Simulation summary

crystal, space group, system, theory, remark, result
zincblende indium phosphide, -, "defect pair of O at the P position and a P-on-In antisite, charge +1, atom: In with 1 O at 2.17 Å and 3 P at 2.55 to 2.58 Å, 2.2 Å from the defect", HSE06 ΔSCF on r²SCAN geometries, "such values missed their lab check, which had only other elements; one k-point can split like atoms by about 0.3 eV", In 3d binding energy shift with respect to the pristine bulk 0.40 eV
wurtzite ZnO in which Na replaces 8.33% of the cations and 4.17% of the O sites are left vacant for charge compensation, -, "stress-free, one quasi-random Zn44Na4O46 cell", PBEsol, "not checked against measurements; the gap is narrow, which makes responses unsure", longitudinal wave velocity along the c axis at constant electric displacement 5.92 km/s
zincblende zinc selenide, F-43m, Sr at the Zn position, HSE06, not converged with the cell's size, "ZPL position for electron capture by a center of charge +1 2.23 eV; lattice reorganization energy λ (e⁻ capture, initial q = +1) 0.63 eV; average phonon energy ⟨ħω⟩ for electron trapping at a defect of charge +1 18 meV; classical barrier for electron capture by multiphonon emission at a center of charge +1 1.03 eV; vertical emission energy for radiative electron capture by the +1 state 1.60 eV; FWHM at 300 K of the luminescence from electron capture by a centre of charge +1 0.43 eV"
the gas-phase dissociative ionization e⁻ + Si(NMe2)(OMe) → Si(OMe) + NMe2⁺ (rearranged) + 2 e⁻, -, -, CCSD(T)//ωB97X-D3(BJ), not checked against measurements, thermodynamic energy threshold E_thr at 0 K 9.75 eV
β-Si3N4(0001) surface with 6.0 NH2 groups and 6.0 NH groups per nm², -, "etch step (*N)2(*NH)Si(CF3) + H2O(g) → (*N)2(*NH)Si(OH) + CHF3(g) (H2O replacing CF3), 1.50 nm² cell", r²SCAN+rVV10, -, d(Si–O) of the new bond in the product 1.64 Å
cubic cadmium telluride, -, "Ru at the Cd position, net spin 1 μB at charge +1 and 2 μB at charge 0, in a metastable form at charge 0", r²SCAN, -, "generalized coordinate change ΔQ, charge states +1/0 7.70 amu^½ Å; maximum atomic displacement between charge states +1 and 0 0.21 Å"
orthorhombic (Pca2_1) ZrO2(001) ferroelectric capacitor with Ti-terminated TiN(111) electrodes at zero bias, -, "8 cation planes thick, rock-salt TiN strained to fit the film, abrupt single-domain model, polarization counted from cubic fluorite, with 1/2 O added for each outermost cation at its top interface, polarized away from the top interface, at the interface that the polarization points away from", r²SCAN+rVV10, not checked against measurements, O(film)–Ti(electrode) contacts per unit interface area 33.8 per nm²; d_min(O_film–Ti_electrode) 2.07 Å; mean contact distance between the film's oxygen and the electrode's titanium atoms 2.17 Å; Zr(film)–Ti(electrode) contacts per unit interface area 23.8 per nm²; d_min(Zr_film–Ti_electrode) 2.99 Å; mean contact distance between the film's zirconium and the electrode's titanium atoms 3.44 Å
Si (silicon), P6_3/mmc, "hexagonal-diamond structure, in tension along [10-10], other stresses relaxed", r²SCAN, -, "ε_trans (⊥ load, ⊥ [-12-10]) at ε_axial = +1% -0.1 %; ε_trans (⊥ load, ⊥ [-12-10]) at ε_axial = +2.5% -0.3 %; ε_trans (⊥ load, ⊥ [-12-10]) at ε_axial = +5% -0.6 %; ε_trans (⊥ load, ⊥ [-12-10]) at ε_axial = +7.5% -0.9 %; ε_trans (⊥ load, ⊥ [-12-10]) at ε_axial = +10% -1.1 %; ε_trans (⊥ load, ⊥ [-12-10]) at ε_axial = +12.5% -1.5 %"
a-In–Ga–Zn–O with cation ratio In:Ga:Zn = 2:1:1, -, "Zn atom (bonded to 6 O; 3.93 Å from the defect) at an O vacancy holding one H (charge -1; as H on metal; the missing O was bonded to 3 In and 1 Zn; nearest metals In at 1.8 Å, In at 2.1 Å, Zn at 2.2 Å, In at 2.3 Å and Ga at 3.2 Å)", LAK on r²SCAN geometries, "such values missed their lab check; a learned potential made the glass; it may ionize in a larger cell; metals trap two of the electrons, and in HSE06 such forms are almost never as stable as charge +1; the sign means little, as η is near 1", zinc-67 quadrupolar coupling C_Q -13.5 MHz
crystalline germanium (Fd-3m) with 3.4×10²⁰ cm⁻³ of lead impurities occupying 0.781% of the lattice sites, -, "periodic array of neutral dopants, at the undoped r2SCAN lattice, no spin-orbit coupling, conduction band edge taken at L", TASK on r²SCAN geometries, not checked against measurements, electron–dopant scattering potential (rms matrix element × cell volume) for states 0.96 Å⁻¹ apart and 0.02 eV from the band edge 38 eV Å³
ordered In0.25Al0.75P, P-43m, "interstitial Mn, an ordered alloy", HSE06, a lower state may be missing; less sure for a partly filled d or f shell; the host's gap may be too narrow; this method missed its lab check, (+/2+) thermodynamic transition level above the valence band edge 1.57 eV; (+/2+) thermodynamic transition level below the conduction band edge 0.83 eV; (0/+) thermodynamic transition level above the valence band edge 2.22 eV; donor ionization energy (0/+) 0.18 eV
reaction Hf(N(CH3)2)(NH2)(Cp)* → Hf(N(CH3)2)(Cp)* + NH2* on Hf/N-terminated HfN(100), -, -, harmonic transition-state theory on optB88-vdW//rev-vdW-DF2, the same calculation in rev-vdW-DF2 missed its lab check on barriers, base-10 logarithm of the forward reaction rate constant in s⁻¹ at 200 °C 2.1; base-10 logarithm of the forward reaction rate constant in s⁻¹ at 300 °C 4.1; base-10 logarithm of the forward reaction rate constant in s⁻¹ at 400 °C 5.5; base-10 logarithm of the per-site reverse rate constant in s⁻¹ at 300 °C and unit coverages 8.0